At the r²SCAN level, NiCu10Al3 (P3m1) (at 4 GPa) shows a volume of 11.8 Å³ per atom.

At the SCAN+rVV10 level, Co<sub>2</sub>Pt<sub>2</sub>PdNi (#99) shows a density of states within about 0.2 eV of the Fermi level of 0.890 states/eV per atom, a spin polarisation near the Fermi level of -65.92 % and a largest spin moment on one atom of 2.154 μB.